When the reaction Ge2H6(g) → GeH3* + GeH3* (dissociative adsorption; GeH3 goes to the Si atom and GeH3 to the Ge atom) at two bonded surface atoms (bare Si and bare Ge) on Si(110) surface with all other surface sites capped by H (cell cross-section 1.25 nm² parallel to the surface) is calculated with transition-state theory on HSE06-D3(BJ)//r²SCAN+rVV10 with a ωB97M-V cluster correction (remark: r2SCAN+rVV10 missed its lab check on barriers), the log k (base 10, s⁻¹) referenced to the adsorbed state, T = 800 °C is 9.3 and the log k (base 10, s⁻¹) referenced to the adsorbed state, T = 1000 °C is 9.8.
When the reaction GeH4(g) → GeH3* + H* (dissociative adsorption; GeH3 goes to the Si adatom and H to the Si rest atom) at an adatom and the nearest rest atom (bare Si and bare Si) on clean adatom-covered Si(111)-(2×2) surface (cell cross-section 1.54 nm² parallel to the surface) is calculated with transition-state theory on HSE06-D3(BJ)//r²SCAN+rVV10 (remark: r2SCAN+rVV10 missed its lab check on barriers), the log k (base 10, s⁻¹) referenced to the adsorbed state, T = 800 °C is 8.0 and the log k (base 10, s⁻¹) referenced to the adsorbed state, T = 1000 °C is 8.6.